Relaxed structures from a DFT study of interstitial F at the perfect screw dislocation in GaAs (F-43m)

They can include metastable forms and reference structures, such as a clean host or a free molecule. Learned potentials proposed many of the starting structures, and made any amorphous part.

The defect in the dipole's cell (As288FGa288, charge -1), relaxed in r2SCAN:
577
Lattice="21.2493 -19.6576 2.0034 20.655 19.6576 -2.0062 0 0 16.0337" pbc="T T T"
Ga 30.108 10.234 -0.968
As 27.777 9.466 -0.752
Ga 13.84 6.889 -0.676
As 13.844 9.341 -0.745
As 25.467 6.181 -0.559
Ga 16.158 10.178 -0.594
Ga 23.125 10.262 -0.564
As 16.154 12.63 -0.558
Ga 25.429 13.56 -0.591
As 18.513 6.122 -0.502
Ga 20.823 6.965 -0.484
As 20.812 9.42 -0.526
As 23.114 12.719 -0.504
Ga 18.462 13.478 -0.473
Ga 18.542 3.67 -0.359
As 18.436 15.928 -0.329
Ga 20.733 16.787 -0.296
Ga 40.714 0.389 0.019
As 20.657 19.235 -0.034
Ga 5.786 0.483 0.11
Ga 30.002 0.552 0.315
As 25.7 -3.656 0.385
Ga 14.122 -2.954 0.381
As 5.688 2.923 0.381
Ga 35.991 3.635 0.39
Ga 28.016 -2.81 0.472
As 33.695 2.72 0.635
Ga 8.003 3.696 0.617
As 11.853 -3.88 0.693
As 8.009 6.162 0.731
As 30.4 -6.952 0.835
Ga 11.811 -6.296 0.774
Ga 31.292 6.955 0.916
As 10.335 9.4 0.982
As 31.291 9.415 0.987
As 9.459 -6.967 1.121
Ga 10.329 6.94 1.061
Ga 32.707 -6.152 1.199
As 28.943 6.253 1.222
Ga 12.667 10.174 1.21
As 32.694 -3.678 1.291
As 12.728 2.785 1.329
Ga 28.948 3.828 1.297
Ga 26.618 10.28 1.296
As 15.019 6.09 1.375
As 17.327 9.375 1.427
As 24.297 9.454 1.424
As 26.616 12.742 1.365
Ga 14.982 13.457 1.431
Ga 35.035 -2.946 1.549
Ga 7.038 -2.765 1.528
Ga 15.031 3.633 1.521
As 21.993 6.155 1.528
Ga 17.334 6.921 1.478
Ga 24.306 6.998 1.453
Ga 19.638 10.219 1.478
As 19.624 12.672 1.527
Ga 21.933 13.517 1.524
As 4.738 -3.638 1.585
As 26.659 2.905 1.581
As 10.711 -0.566 1.659
As 19.712 2.85 1.682
Ga 22.015 3.699 1.668
As 21.896 15.969 1.68
As 34.858 -0.544 1.876
Ga 12.945 0.37 1.917
Ga 26.616 0.437 1.904
As 17.504 -0.453 2.023
As 24.345 -0.396 1.985
Ga 2.277 0.438 2.001
Ga 19.797 0.403 1.97
As 6.956 -0.33 2.094
Ga 37.146 0.451 2.063
As 20.037 -16.81 2.265
Ga 22.327 -15.953 2.292
As 22.197 -3.691 2.286
Ga 17.57 -2.904 2.273
Ga 24.499 -2.837 2.323
As 37.247 2.915 2.301
As 22.287 -13.497 2.441
As 19.922 -6.985 2.44
Ga 22.232 -6.143 2.443
As 15.269 -3.751 2.402
Ga 4.531 3.73 2.404
Ga 17.624 -12.74 2.491
Ga 24.595 -12.661 2.513
As 17.619 -10.28 2.541
As 24.594 -10.202 2.544
Ga 19.932 -9.442 2.49
Ga 15.279 -6.205 2.539
As 15.302 -13.561 2.586
As 26.911 -6.904 2.603
As 29.272 -3.624 2.606
Ga 10.61 -2.912 2.612
Ga 26.906 -9.359 2.676
As 9.176 3.014 2.719
Ga 12.966 -9.476 2.763
As 12.969 -7.025 2.774
Ga 29.242 -6.092 2.78
Ga 32.47 3.635 2.787
As 32.478 6.106 2.846
Ga 30.058 0.589 2.92
Ga 30.113 10.25 3.043
Ga 9.074 0.609 3.065
As 11.523 6.108 3.135
As 33.92 -7.035 3.199
Ga 8.289 -6.098 3.189
Ga 11.524 3.642 3.228
As 30.115 3.001 3.252
Ga 13.842 6.918 3.337
Ga 27.785 7.009 3.281
As 13.833 9.377 3.268
As 27.784 9.466 3.273
As 8.314 -3.627 3.361
Ga 31.573 -2.884 3.354
Ga 16.155 10.188 3.413
Ga 23.123 10.253 3.444
As 16.146 12.64 3.448
Ga 25.426 13.55 3.409
As 18.506 6.11 3.505
As 25.469 6.188 3.452
Ga 20.818 6.956 3.522
As 20.81 9.412 3.48
As 23.113 12.709 3.5
Ga 18.455 13.487 3.539
As 36.214 -3.752 3.564
Ga 3.54 -2.832 3.649
As 16.219 2.81 3.585
Ga 25.489 3.732 3.569
Ga 38.517 -2.895 3.689
As 23.185 2.888 3.691
Ga 18.531 3.655 3.65
As 18.42 15.94 3.684
Ga 20.719 16.795 3.717
As 38.448 -0.455 3.945
As 27.922 -0.333 3.884
F 35.86 1.241 3.932
As 3.384 -0.393 3.989
As 20.961 -0.424 3.998
Ga 16.265 0.372 3.966
Ga 23.239 0.438 3.969
Ga 40.731 0.398 3.998
As 20.633 19.244 3.992
As 13.937 -0.482 4.068
Ga 5.65 0.44 4.074
Ga 34.072 0.418 4.139
As 23.48 -16.771 4.283
Ga 18.882 -15.956 4.283
As 18.737 -3.726 4.292
Ga 21.038 -2.873 4.262
As 31.748 -0.543 4.287
Ga 18.76 -6.18 4.439
As 25.694 -3.637 4.389
Ga 14.078 -2.926 4.388
Ga 27.998 -2.767 4.443
As 5.709 2.908 4.391
Ga 35.974 3.537 4.412
As 18.817 -13.51 4.473
As 25.76 -13.474 4.525
Ga 21.122 -12.68 4.455
As 21.112 -10.226 4.496
Ga 23.424 -9.392 4.532
As 16.452 -7.02 4.528
As 23.413 -6.936 4.473
Ga 16.455 -9.476 4.565
Ga 25.728 -6.094 4.562
Ga 14.154 -12.767 4.664
Ga 28.072 -12.655 4.696
As 14.145 -10.311 4.715
As 28.073 -10.204 4.703
As 11.744 -3.66 4.678
As 33.603 2.837 4.74
Ga 7.996 3.834 4.677
As 30.406 -6.973 4.849
Ga 11.759 -6.145 4.774
As 7.987 6.255 4.755
Ga 30.398 -9.425 4.933
Ga 31.287 6.94 4.917
As 10.338 9.412 4.992
As 31.288 9.404 4.989
As 9.451 -6.943 5.138
Ga 10.333 6.955 5.068
Ga 32.757 -6.305 5.198
As 28.964 6.161 5.243
As 32.79 -3.895 5.275
Ga 12.665 10.182 5.254
Ga 26.606 10.289 5.301
As 12.721 2.735 5.367
Ga 28.958 3.692 5.355
As 15.014 6.072 5.379
As 17.326 9.371 5.43
As 24.294 9.449 5.433
As 26.6 12.741 5.376
Ga 7.059 -2.809 5.5
Ga 15.03 3.608 5.536
As 21.988 6.155 5.535
Ga 17.331 6.913 5.485
Ga 24.3 6.992 5.463
Ga 19.64 10.215 5.484
As 19.631 12.672 5.529
Ga 14.991 13.424 5.463
Ga 21.942 13.52 5.528
As 4.745 -3.655 5.583
Ga 35.063 -3.01 5.613
As 26.639 2.923 5.591
Ga 9.04 0.556 5.671
As 19.712 2.849 5.687
Ga 22.015 3.702 5.672
As 21.91 15.976 5.678
Ga 19.781 0.4 5.946
Ga 26.744 0.482 5.862
As 17.499 -0.461 5.97
As 6.832 -0.388 6.023
As 24.438 -0.38 5.987
Ga 37.327 0.346 6.012
Ga 2.271 0.439 6.048
As 35.107 -0.606 6.07
Ga 12.851 0.329 6.131
As 19.999 -16.805 6.28
Ga 22.299 -15.964 6.307
As 22.21 -3.681 6.302
Ga 17.561 -2.908 6.268
Ga 24.514 -2.823 6.339
As 22.286 -13.505 6.448
As 15.261 -3.759 6.383
As 37.185 2.796 6.388
Ga 4.528 3.73 6.385
Ga 17.61 -12.737 6.504
Ga 24.594 -12.664 6.524
Ga 19.934 -9.437 6.503
As 19.927 -6.98 6.454
Ga 15.276 -6.213 6.533
Ga 22.239 -6.137 6.455
As 15.316 -13.604 6.618
As 17.623 -10.277 6.556
As 24.588 -10.208 6.552
As 26.899 -6.928 6.605
As 29.221 -3.652 6.585
Ga 12.962 -9.481 6.735
Ga 26.906 -9.385 6.679
As 12.958 -7.025 6.721
As 9.171 2.87 6.65
Ga 29.219 -6.108 6.778
Ga 10.609 -3.013 6.825
Ga 32.409 3.683 6.806
As 31.624 -0.579 6.884
As 32.455 6.139 6.88
Ga 30.108 10.235 7.049
As 10.696 -0.588 7.081
As 11.508 6.101 7.138
Ga 8.268 -6.106 7.21
Ga 31.559 -3.001 7.155
Ga 11.48 3.64 7.203
As 33.915 -7.026 7.269
Ga 13.84 6.887 7.341
Ga 27.777 7.018 7.255
As 13.845 9.339 7.272
As 27.777 9.466 7.265
As 8.271 -3.648 7.401
As 30.11 2.885 7.354
Ga 16.162 10.166 7.426
Ga 25.431 13.559 7.425
As 18.514 6.12 7.514
As 25.468 6.181 7.458
Ga 20.825 6.963 7.532
As 20.813 9.418 7.49
Ga 23.127 10.261 7.451
As 16.162 12.616 7.466
As 23.116 12.717 7.51
Ga 18.467 13.471 7.547
As 36.226 -3.793 7.619
Ga 3.558 -2.825 7.648
As 16.244 2.816 7.601
Ga 25.484 3.725 7.606
Ga 38.515 -2.907 7.724
As 23.177 2.887 7.697
Ga 18.543 3.669 7.658
As 18.443 15.923 7.692
Ga 20.74 16.783 7.721
Ga 33.761 0.314 7.906
Ga 23.23 0.437 7.943
As 38.448 -0.463 8.017
As 3.486 -0.381 8.001
As 20.934 -0.419 7.991
As 27.777 -0.387 7.969
Ga 16.429 0.38 7.97
Ga 40.723 0.396 8.043
As 20.665 19.231 7.984
As 14.187 -0.504 8.055
Ga 5.788 0.484 8.126
As 23.473 -16.767 8.294
Ga 18.818 -15.999 8.329
As 18.722 -3.719 8.297
Ga 21.024 -2.868 8.265
Ga 29.986 0.56 8.314
Ga 18.751 -6.175 8.447
As 25.698 -3.656 8.403
Ga 14.122 -2.954 8.397
As 5.689 2.924 8.397
Ga 35.978 3.604 8.432
As 18.803 -13.542 8.476
As 25.764 -13.472 8.537
Ga 21.11 -12.701 8.459
As 21.106 -10.244 8.504
Ga 23.417 -9.404 8.542
As 16.44 -7.012 8.538
As 23.41 -6.948 8.483
Ga 28.013 -2.808 8.486
Ga 14.139 -12.746 8.642
Ga 16.445 -9.47 8.572
Ga 25.724 -6.11 8.57
As 33.659 2.743 8.628
Ga 8.003 3.697 8.633
Ga 28.07 -12.63 8.741
As 14.124 -10.28 8.723
As 28.076 -10.181 8.729
As 11.853 -3.88 8.709
As 8.009 6.163 8.748
Ga 11.811 -6.296 8.79
Ga 30.41 -9.408 8.946
As 30.405 -6.945 8.852
Ga 31.286 6.972 8.939
As 10.336 9.402 8.998
As 31.289 9.427 9.011
As 9.459 -6.966 9.138
Ga 10.33 6.941 9.078
Ga 32.714 -6.141 9.213
As 28.94 6.261 9.244
Ga 12.668 10.175 9.226
As 32.697 -3.657 9.303
As 12.729 2.784 9.345
Ga 28.946 3.837 9.323
Ga 26.618 10.28 9.312
As 15.02 6.089 9.392
As 17.331 9.368 9.446
As 24.298 9.454 9.441
As 26.616 12.742 9.382
Ga 14.985 13.447 9.447
Ga 7.04 -2.766 9.543
Ga 15.033 3.632 9.537
As 21.994 6.154 9.545
Ga 17.337 6.915 9.495
Ga 24.306 6.997 9.47
Ga 19.641 10.214 9.495
As 19.63 12.667 9.545
Ga 21.938 13.514 9.54
As 4.74 -3.639 9.6
Ga 35.033 -2.927 9.599
As 26.659 2.908 9.604
As 10.712 -0.566 9.675
As 19.713 2.85 9.7
Ga 22.016 3.699 9.686
As 21.903 15.965 9.696
As 34.88 -0.483 9.948
Ga 12.946 0.37 9.933
Ga 26.605 0.439 9.922
As 17.504 -0.452 10.04
As 24.338 -0.397 10.002
Ga 2.284 0.437 10.019
Ga 19.798 0.403 9.987
Ga 37.215 0.367 10.018
As 6.959 -0.331 10.109
As 20.006 -16.809 10.298
Ga 22.305 -15.956 10.319
As 22.195 -3.693 10.303
Ga 17.57 -2.903 10.29
Ga 24.497 -2.837 10.341
As 15.269 -3.75 10.419
As 37.164 2.811 10.391
Ga 4.534 3.731 10.419
As 22.281 -13.5 10.457
Ga 17.619 -12.75 10.504
Ga 24.591 -12.663 10.531
Ga 19.929 -9.447 10.507
As 19.92 -6.989 10.457
Ga 22.23 -6.146 10.46
As 15.303 -13.585 10.606
As 17.616 -10.288 10.558
As 24.592 -10.204 10.561
As 26.911 -6.904 10.62
Ga 15.279 -6.204 10.555
As 29.268 -3.625 10.625
Ga 10.61 -2.911 10.628
Ga 26.905 -9.36 10.694
As 9.179 3.014 10.734
Ga 12.967 -9.473 10.777
As 12.968 -7.022 10.791
Ga 29.242 -6.094 10.798
Ga 32.484 3.632 10.767
Ga 30.031 0.607 10.918
As 32.476 6.102 10.863
Ga 9.076 0.61 11.082
Ga 30.111 10.255 11.065
As 33.921 -7.032 11.214
Ga 8.289 -6.098 11.207
Ga 11.526 3.642 11.244
As 11.524 6.108 11.151
As 30.13 3.011 11.276
Ga 27.782 7.013 11.301
As 13.834 9.377 11.283
As 27.782 9.469 11.293
As 8.314 -3.627 11.378
Ga 31.57 -2.908 11.374
Ga 13.843 6.918 11.352
Ga 16.156 10.184 11.428
Ga 25.427 13.549 11.427
As 18.507 6.109 11.524
As 25.468 6.189 11.471
Ga 20.819 6.955 11.539
As 20.811 9.41 11.498
Ga 23.124 10.253 11.461
As 16.15 12.636 11.462
As 23.115 12.708 11.518
As 36.224 -3.758 11.583
As 16.219 2.81 11.602
Ga 25.49 3.733 11.591
Ga 18.458 13.484 11.554
Ga 38.525 -2.906 11.712
Ga 3.545 -2.834 11.664
As 23.186 2.888 11.711
Ga 18.531 3.654 11.668
As 18.429 15.936 11.702
Ga 20.727 16.791 11.732
As 27.912 -0.333 11.899
As 38.453 -0.456 11.964
As 3.39 -0.395 12.005
As 20.96 -0.424 12.016
Ga 16.265 0.372 11.983
Ga 23.238 0.439 11.989
Ga 40.745 0.397 12.015
As 20.638 19.238 12.008
As 13.937 -0.481 12.085
Ga 5.655 0.44 12.089
Ga 33.905 0.368 12.09
As 23.482 -16.771 12.298
Ga 18.821 -16.005 12.334
As 18.737 -3.727 12.309
Ga 21.037 -2.873 12.279
As 31.666 -0.566 12.331
As 25.692 -3.639 12.406
Ga 14.078 -2.925 12.405
As 5.716 2.908 12.404
As 18.797 -13.546 12.488
As 25.761 -13.473 12.542
Ga 21.108 -12.701 12.471
As 21.102 -10.243 12.513
Ga 23.416 -9.401 12.549
As 16.452 -7.021 12.544
As 23.41 -6.943 12.489
Ga 18.76 -6.181 12.456
Ga 27.996 -2.769 12.463
Ga 35.987 3.628 12.459
Ga 16.455 -9.478 12.579
Ga 25.725 -6.098 12.579
Ga 14.145 -12.764 12.657
Ga 28.074 -12.653 12.713
As 14.144 -10.309 12.73
As 28.076 -10.201 12.72
As 11.743 -3.657 12.695
As 33.681 2.785 12.676
Ga 8 3.835 12.692
Ga 11.758 -6.142 12.79
As 7.988 6.256 12.771
As 30.413 -6.967 12.866
Ga 31.287 6.934 12.933
Ga 30.402 -9.421 12.95
As 10.339 9.412 13.008
As 31.288 9.399 13.007
Ga 10.334 6.956 13.084
As 9.45 -6.939 13.158
Ga 32.766 -6.296 13.215
As 32.808 -3.882 13.293
As 28.963 6.161 13.261
Ga 12.666 10.184 13.269
Ga 26.604 10.291 13.32
As 12.722 2.735 13.384
Ga 28.967 3.693 13.378
As 15.014 6.073 13.396
As 17.325 9.372 13.448
As 26.6 12.743 13.395
Ga 7.06 -2.809 13.518
Ga 17.33 6.915 13.502
Ga 24.299 6.993 13.482
As 24.293 9.45 13.451
Ga 19.64 10.216 13.501
As 19.631 12.672 13.547
Ga 14.988 13.436 13.464
Ga 21.941 13.52 13.545
As 4.747 -3.655 13.601
Ga 35.081 -2.957 13.607
As 26.646 2.923 13.611
Ga 15.029 3.609 13.553
As 21.987 6.156 13.554
Ga 9.04 0.557 13.688
As 19.71 2.849 13.705
Ga 22.013 3.702 13.69
As 21.91 15.975 13.698
Ga 26.747 0.482 13.884
As 17.498 -0.461 13.988
As 35.145 -0.511 13.955
As 6.833 -0.388 14.041
As 24.44 -0.38 14.006
Ga 19.781 0.4 13.965
Ga 37.393 0.361 14.05
Ga 12.851 0.33 14.148
Ga 2.276 0.436 14.062
As 20.008 -16.811 14.301
Ga 22.309 -15.962 14.319
As 22.21 -3.682 14.319
Ga 17.56 -2.908 14.284
As 15.261 -3.759 14.399
Ga 24.514 -2.823 14.357
As 37.201 2.806 14.382
Ga 4.537 3.729 14.397
As 22.285 -13.506 14.464
Ga 17.627 -12.737 14.519
Ga 24.595 -12.664 14.54
Ga 19.935 -9.439 14.519
As 19.927 -6.982 14.471
Ga 15.276 -6.213 14.549
Ga 22.238 -6.138 14.472
As 15.314 -13.568 14.628
As 17.622 -10.277 14.572
As 24.588 -10.209 14.569
As 26.899 -6.929 14.621
As 29.225 -3.653 14.603
Ga 12.958 -9.477 14.748
Ga 26.905 -9.386 14.695
As 12.957 -7.022 14.736
As 9.171 2.87 14.667
Ga 29.22 -6.11 14.795
Ga 10.609 -3.013 14.843
Ga 32.451 3.634 14.836
As 31.646 -0.592 14.92
As 32.463 6.104 14.88
As 10.696 -0.587 15.099
Ga 8.267 -6.103 15.229
Ga 31.567 -3.017 15.181
Ga 11.48 3.641 15.22
As 11.508 6.102 15.154
As 33.915 -7.024 15.285
Ga 27.776 7.018 15.273
As 8.271 -3.647 15.42
As 30.131 2.869 15.363
As 36.231 -3.779 15.607
As 16.242 2.816 15.618
Ga 25.483 3.725 15.621
Ga 38.519 -2.888 15.732
Ga 3.558 -2.825 15.666
As 23.176 2.887 15.713
Ga 33.805 0.301 15.88
As 3.485 -0.382 16.019
As 20.935 -0.419 16.008
As 27.79 -0.388 15.985
Ga 16.428 0.38 15.987
Ga 23.232 0.437 15.961
As 14.187 -0.503 16.073
As 38.434 -0.456 16.067
As 23.486 -16.769 16.303
Ga 18.841 -15.991 16.344
As 18.722 -3.719 16.313
Ga 21.025 -2.868 16.282
As 18.808 -13.537 16.496
Ga 21.116 -12.698 16.478
As 21.107 -10.242 16.521
As 23.411 -6.947 16.499
Ga 18.751 -6.174 16.463
As 25.765 -13.473 16.552
Ga 16.446 -9.469 16.589
Ga 23.419 -9.402 16.559
As 16.439 -7.011 16.553
Ga 25.725 -6.109 16.586
Ga 14.129 -12.734 16.669
As 14.122 -10.272 16.735
As 28.075 -10.184 16.745
Ga 28.07 -12.632 16.757
Ga 30.407 -9.413 16.962
